Computed values

At the r2SCAN level, an O atom (bonded to 2 In and 2 Ga; 3.95 Å from the defect) at interstitial H (charge +1; as a hydroxyl; nearest metals Ga at 2.5 Å, Ga at 2.5 Å, In at 2.7 Å, In at 2.7 Å and In at 3.0 Å) in amorphous InGaZnO4 (cooled at 3 K/ps) (remark: not checked against measurements; a learned potential made the glass; without the cell's charged background, about 0.2 eV higher per unit of positive charge; with the core hole its sign may differ) shows an initial-state O 1s core-level shift (CLS) from the mean O binding energy in the defect-free film of 0.17 eV and an initial-state O 1s core-level shift (CLS) from the same atom's binding energy in the pristine structure of 0.06 eV. According to transition-state theory on optB88-vdW//r2SCAN+rVV10, the reaction N-[C3H7Cl2Si]* + HfCp(NMe2)3 → N-Hf(C5H5)(NMe2)2* + [C3H7Cl2Si]NMe2 (HfCp(NMe2)3 = (cyclopentadienyl)tris(dimethylamido)hafnium) at a full inhibitor layer of trichloro(propyl)silane (bound by Si(nPr)Cl3 + H* → SiC3H7Cl2* + HCl; 2.6 per nm²) on amorphous Si3N4 with 4.3 NH2 and 4.3 NH per nm² (1.16 nm² cell, gas at 10 Pa) (remark: not checked against measurements; from a constrained structure, not a true saddle; its edge-sharing tetrahedra may be unusually reactive; one patch of a glass that a learned potential made; the slab has a lower form; with estimated vibrations) has a log10(k/s⁻¹) from the adsorbed state at 250 °C of -58.9. At the r2SCAN+rVV10 level, a fully strained (unrelaxed in-plane) epitaxial Hf layer on Nb(100) (3 monolayers) shows an E_vac − EF of 4.12 eV, a shortest adlayer–Nb(substrate) interatomic distance, first adlayer of 2.95 Å, a magnitude of the Hirshfeld spin moment per top-layer atom of 0.45 μ_B and a d-band center (εd) of the topmost layer relative to EF of 1.72 eV. According to ωB97M-V/SMD//B3LYP-D4, the aqueous cleavage of the Si-H bond of Si(AsH2)(SiH3)(OH)-H (a cluster model of silicon with arsenic) by OH⁻ (3 additional explicit water molecules, 1 M etchant, associative mechanism) (remark: this method missed its lab check; in ωB97M-V/SMD it lies below a neighboring minimum, so is no barrier from that side) has a relative Gibbs energy of the third transition state (hydrogen transfer, 25 °C, separated reactants = 0) of 19.5 kJ/mol. According to r2SCAN+rVV10//rev-vdW-DF2, Al(CH3)Cl(ads) → AlCl(ads) + CH3(ads) on Co(0001) (remark: the same calculation in rev-vdW-DF2 missed its lab check; no saddle, as the path falls straight to the products) has an energy barrier of the proposed pathway from the adsorbed reactant of 0.28 eV. At the r2SCAN+rVV10 with HSE06 band edges level, germanium substituting for tellurium in 2H-MoTe2 (P63/mmc) (using elemental reference phases for the atomic chemical potentials) (remark: not checked against measurements) shows a formation energy for EF in the middle of the band gap of 1.66 eV and a most stable charge state with the Fermi level at midgap of 0.00 e. At the r2SCAN+rVV10 level, B-alloyed layered hexagonal AlN (buckling fixed at zero) with an overall B cation fraction of 8.33% and doped and undoped layers alternating along the c axis (supercell of Al44B4N48, σij = 0 for all components) (remark: not checked against measurements) shows a lattice parameter a of 3.228 Å and a c-axis lattice constant of 4.213 Å. At the a mean-field microkinetic model on RPBE//rev-vdW-DF2 (worse than guessing on published processes) level, the CpNiNO/SiH4 thermal ALD process for NiSi on Ni/Si-terminated NiSi(111) (doses: 10 Pa for 2 s then 100 Pa for 10 s, with 5 s purges) (remark: this model missed its lab check; the model has no sink for the precursor's carbon, so any that stays limits growth; saturation is unsure, as dense layers rebuild the surface; no growth of NiSi, with solid SiO2 favoured; that may be false, as this functional puts deposition too far uphill) shows a net GPC (Ni, 400 °C) of 0.00 atoms/nm² and a net GPC (Si, 400 °C) of 0.00 atoms/nm².